Simulation summary

When PdKCsGe2 (P-6m2) is calculated with LDA (remark: doubtful), the directionally averaged hole effective mass (harmonic mean) is 0.616 m0.

When Be3Hg2S3Te2 (R3m) is calculated with MACE-MPA-0 (machine-learned potential) (remark: without LO-TO splitting), the top zone-centre optical mode is 587 1/cm.